cristobalite-like GeSe₂ in I4̄2d, Ta_Ge defect, 1/10 substitution; EV93; M_tot per cell: 0.994 Bohr magnetons; maximum site-projected spin moment: 0.488 Bohr magnetons
YVO4 in I41/amd, C substituting for O, 1 in 24; DFT (PBEsol); M_tot per cell: 2 Bohr magnetons; maximum site-projected spin moment: 0.831 Bohr magnetons